trigonal La4S2Br3 (space group P-3m1)
functional: r²SCAN+rVV10
reflectance (450 nm): 21 %
reflectance (550 nm): 32 %
reflectance (633 nm): 62 %
reflectance (650 nm): 67 %

monoclinic La3Si3Cl2 (space group C2/m)
functional: r²SCAN+rVV10
reflectance (450 nm): 37 %
reflectance (550 nm): 36 %
reflectance (633 nm): 39 %
reflectance (650 nm): 39 %

tetragonal MoCoRu2 (space group P4/mmm)
functional: r²SCAN
reflectance (450 nm): 70 %
reflectance (550 nm): 71 %
reflectance (633 nm): 71 %
reflectance (650 nm): 71 %

monoclinic Y6GeTe3S2 (space group C2/m)
functional: r²SCAN+rVV10
reflectance (450 nm): 28 %
reflectance (550 nm): 30 %
reflectance (633 nm): 32 %
reflectance (650 nm): 32 %

tetragonal Mg2HfRh5B2 (space group P4/mbm)
functional: r²SCAN
reflectance (450 nm): 45 %
reflectance (550 nm): 48 %
reflectance (633 nm): 49 %
reflectance (650 nm): 49 %

hexagonal HfNi3Ga2 (space group P6_3/mmc)
functional: r²SCAN
reflectance (450 nm): 45 %
reflectance (550 nm): 49 %
reflectance (633 nm): 50 %
reflectance (650 nm): 50 %

Y3Ir8B6 (space group Fmmm)
functional: r²SCAN
reflectance (450 nm): 46 %
reflectance (550 nm): 48 %
reflectance (633 nm): 54 %
reflectance (650 nm): 54 %

Pd4Sn3Si (space group Pm)
functional: r²SCAN
reflectance (450 nm): 57 %
reflectance (550 nm): 58 %
reflectance (633 nm): 59 %
reflectance (650 nm): 58 %

orthorhombic V5Co (space group Cmmm)
functional: r²SCAN
reflectance (450 nm): 54 %
reflectance (550 nm): 58 %
reflectance (633 nm): 61 %
reflectance (650 nm): 62 %

tetragonal TaNb2Sn (space group P4_2/mmc)
functional: r²SCAN
reflectance (450 nm): 53 %
reflectance (550 nm): 54 %
reflectance (633 nm): 56 %
reflectance (650 nm): 56 %

orthorhombic IrCu5Zn6 (space group Cmmm)
functional: r²SCAN
reflectance (450 nm): 51 %
reflectance (550 nm): 62 %
reflectance (633 nm): 72 %
reflectance (650 nm): 73 %

cubic Ta6AlGe (space group Pm-3)
functional: r²SCAN
reflectance (450 nm): 55 %
reflectance (550 nm): 57 %
reflectance (633 nm): 56 %
reflectance (650 nm): 56 %

monoclinic Sr2GaGeAs (space group P2_1/m)
functional: r²SCAN+rVV10
reflectance (450 nm): 38 %
reflectance (550 nm): 38 %
reflectance (633 nm): 37 %
reflectance (650 nm): 37 %

tetragonal V3Cr4Mn (space group P4/mmm)
functional: r²SCAN
reflectance (450 nm): 56 %
reflectance (550 nm): 54 %
reflectance (633 nm): 53 %
reflectance (650 nm): 52 %

tetragonal Sr2AlO4 (space group I4/mmm)
functional: r²SCAN
reflectance (450 nm): 4 %
reflectance (550 nm): 16 %
reflectance (633 nm): 19 %
reflectance (650 nm): 24 %

Pd5AgAs2 (space group Immm)
functional: r²SCAN
reflectance (450 nm): 46 %
reflectance (550 nm): 57 %
reflectance (633 nm): 63 %
reflectance (650 nm): 63 %

cubic Laves phase NpIr2
functional: r²SCAN
reflectance (450 nm): 60 %
reflectance (550 nm): 61 %
reflectance (633 nm): 66 %
reflectance (650 nm): 66 %

tetragonal LaMg2PtAu (space group I4mm)
functional: r²SCAN
reflectance (450 nm): 46 %
reflectance (550 nm): 65 %
reflectance (633 nm): 65 %
reflectance (650 nm): 63 %

tetragonal Eu4As2O (space group I4/mmm)
functional: r²SCAN+rVV10
reflectance (450 nm): 31 %
reflectance (550 nm): 26 %
reflectance (633 nm): 24 %
reflectance (650 nm): 24 %

tetragonal HfTaN (space group P4/nmm)
functional: r²SCAN
reflectance (450 nm): 35 %
reflectance (550 nm): 53 %
reflectance (633 nm): 58 %
reflectance (650 nm): 59 %

tetragonal Zr2MoNi (space group P4/mmm)
functional: r²SCAN
reflectance (450 nm): 50 %
reflectance (550 nm): 56 %
reflectance (633 nm): 58 %
reflectance (650 nm): 58 %

rhombohedral La2IrTe (space group R3m)
functional: r²SCAN+rVV10
reflectance (450 nm): 44 %
reflectance (550 nm): 39 %
reflectance (633 nm): 40 %
reflectance (650 nm): 40 %

tetragonal CrFe8 (space group I4/mmm)
functional: r²SCAN
reflectance (450 nm): 56 %
reflectance (550 nm): 58 %
reflectance (633 nm): 58 %
reflectance (650 nm): 58 %

orthorhombic AcNiSn2 (space group Cmcm)
functional: r²SCAN
reflectance (450 nm): 46 %
reflectance (550 nm): 46 %
reflectance (633 nm): 49 %
reflectance (650 nm): 48 %

rhombohedral Pt4CuZnAl2 (space group R-3m)
functional: r²SCAN
reflectance (450 nm): 43 %
reflectance (550 nm): 51 %
reflectance (633 nm): 56 %
reflectance (650 nm): 59 %

orthorhombic LaZn2Sn2 (space group Cmcm)
functional: r²SCAN
reflectance (450 nm): 59 %
reflectance (550 nm): 62 %
reflectance (633 nm): 60 %
reflectance (650 nm): 60 %

Ag4Al5 (space group Cm)
functional: r²SCAN
reflectance (450 nm): 76 %
reflectance (550 nm): 76 %
reflectance (633 nm): 76 %
reflectance (650 nm): 76 %

monoclinic Y3S4 (space group C2/m)
functional: r²SCAN
reflectance (450 nm): 14 %
reflectance (550 nm): 9 %
reflectance (633 nm): 8 %
reflectance (650 nm): 7 %

tetragonal La2PtZn3Ge4 (space group P-4m2)
functional: r²SCAN
reflectance (450 nm): 57 %
reflectance (550 nm): 59 %
reflectance (633 nm): 61 %
reflectance (650 nm): 61 %

cubic Nb3V (space group Fm-3m)
functional: r²SCAN
reflectance (450 nm): 57 %
reflectance (550 nm): 59 %
reflectance (633 nm): 58 %
reflectance (650 nm): 57 %

cubic Sc6Co7Al16 (space group Fm-3m)
functional: r²SCAN
reflectance (450 nm): 49 %
reflectance (550 nm): 46 %
reflectance (633 nm): 47 %
reflectance (650 nm): 47 %

cubic MgRuIrSi (space group F-43m)
functional: r²SCAN
reflectance (450 nm): 43 %
reflectance (550 nm): 37 %
reflectance (633 nm): 29 %
reflectance (650 nm): 27 %